DFT results

At the ωB97X-D3(BJ) level, the gas-phase protolysis Sc(MeCp)3 + HCOOH → Sc(HCOO)(MeCp)2 + MeCpH (MeCpH: 1-methylcyclopentadiene) shows a bond length r(Sc–C) (reactant 1, reacting bond) of 2.50 angstrom, a Mayer bond order of the first reactant's reacting scandium–carbon bond of 1.63, a q(Sc) (Hirshfeld, reactant 1) of 0.42 e, a second reactant's reacting H–O bond length of 0.97 angstrom and a MBO of the reacting H–O bond in reactant 2 of 0.95.